Q: What does r2SCAN give for a Ga atom (bonded to 4 O; 3.47 Å from the defect) at an O vacancy (charge +2; the missing O was bonded to 1 In, 1 Ga and 1 Zn; nearest metals Zn at 2.1 Å, In at 2.5 Å, Ga at 3.0 Å, Ga at 3.1 Å and Ga at 3.5 Å) in non-crystalline InGaZnO₄ formed by cooling at 270 kelvin per picosecond (remark: such values missed their lab check; a learned potential made the glass)?
A: The ⁷¹Ga quadrupolar coupling constant C_Q is -22.6 MHz and the quadrupolar asymmetry parameter ηQ is 0.63.

Task: estimate the HSE06 on r2SCAN geometries result for a Ga atom (bonded to 4 O; 3.82 Å from the defect) at an O vacancy (charge 0; the missing O was bonded to 2 In and 2 Zn; nearest metals In at 1.8 Å, In at 2.2 Å, Zn at 2.4 Å, Zn at 3.0 Å and Zn at 3.4 Å) in amorphous In-Ga-Zn-O (In:Ga:Zn = 1:1:4) (remark: such values missed their lab check; a learned potential made the glass; it may ionize in a larger cell).
Answer: ⁷¹Ga quadrupolar coupling constant C_Q -10.9 MHz

Task: estimate the HSE06 on r2SCAN geometries result for a Ga atom (bonded to 4 O; 3.80 Å from the defect) at interstitial H (charge +1; as a hydroxyl; nearest metals Ga at 2.3 Å, Ga at 2.3 Å, Ga at 2.8 Å, Ga at 2.8 Å and Ga at 3.2 Å) in amorphous Ga₂O₃ (a-Ga₂O₃) (remark: such values missed their lab check; a learned potential made the glass).
Answer: ⁷¹Ga quadrupolar coupling constant C_Q 20.6 MHz

Q: What does LAK on r2SCAN geometries give for a Ga atom (bonded to 5 O; to 6 O without the defect; 3.79 Å from the defect) at interstitial H (charge -1; as a hydroxyl; nearest metals Ga at 2.5 Å, Ga at 2.6 Å, Ga at 2.6 Å, Ga at 2.6 Å and In at 2.6 Å) in amorphous In-Ga-Zn oxide (In:Ga:Zn = 1:2:1) (remark: such values missed their lab check; a learned potential made the glass; metals trap two of the electrons, and in HSE06 such forms are almost never as stable as charge +1)?
A: The ⁷¹Ga quadrupolar coupling constant C_Q is 16.6 MHz.

Q: What does HSE06 on r2SCAN geometries give for a Ga atom (bonded to 4 O at 1.81 to 1.87 Å) in amorphous In-Ga-Zn-O (In:Ga:Zn = 2:3:1) (defect-free, melt-quenched sample 1) (remark: such values missed their lab check; a learned potential made the glass)?
A: The ⁷¹Ga quadrupolar coupling constant C_Q is 19.0 MHz.

Task: estimate the HSE06 on r2SCAN geometries result for a Ga atom (bonded to 4 O; 3.70 Å from the defect) at an O vacancy holding one H (charge +1; as H on metal; the missing O was bonded to 2 In, 1 Ga and 1 Zn; nearest metals In at 2.1 Å, In at 2.2 Å, Ga at 2.2 Å, Zn at 2.6 Å and Zn at 3.6 Å) in amorphous In-Ga-Zn-O (In:Ga:Zn = 1:3:2) (remark: such values missed their lab check; a learned potential made the glass).
Answer: ⁷¹Ga quadrupolar coupling constant C_Q 10.2 MHz

Q: What does HSE06 on r2SCAN geometries give for a Ga atom (bonded to 4 O at 1.81 to 1.94 Å) in amorphous In-Ga-Zn oxide (In:Ga:Zn = 1:4:1) (defect-free, quenched sample 1) (remark: such values missed their lab check; a learned potential made the glass)?
A: The ⁷¹Ga quadrupolar coupling constant C_Q is 27.1 MHz.

Q: What does r2SCAN give for a Ga atom (bonded to 4 O; to 5 O without the defect; 3.60 Å from the defect) at interstitial H (charge -1; as a hydroxyl; nearest metals Ga at 2.4 Å, In at 2.4 Å, Zn at 2.6 Å, In at 2.8 Å and In at 3.1 Å) in amorphous In-Ga-Zn-O (In:Ga:Zn = 10:1:1) (remark: such values missed their lab check; a learned potential made the glass; metals trap two of the electrons, and in HSE06 such forms are almost never as stable as charge +1; includes a lasting rearrangement of the glass)?
A: The ⁷¹Ga quadrupolar coupling constant C_Q is 22.4 MHz and the quadrupolar asymmetry parameter ηQ is 0.81.